Calculated properties

PBEsol predicts that the Mn_Co defect (site 1 of 2) in hexagonal intermetallic Ru7Co3 (space group P-6m2) (16.7% Mn-doped) (remark: doubtful) has a total spin magnetic moment of the cell of 5.766 μB.
r2SCAN+D3(BJ) gives the Br_O defect (site 4 of 5) in alpha-SrSiO3 (on 1 of 18 sublattice sites) a total spin magnetic moment of the cell of 1 μB and a maximum local spin moment of 0.125 μB.